DFT (r2SCAN) predicts that a (100) slab of Ag2Te4O11 (P-1) (O (out of AgTeO4) termination above half a plane of Ag2Te2, O, O, AgTeO3 (out of AgTeO4) and 3 O) has a half the trace of the surface stress tensor (tensile positive) of 0.4 N/m.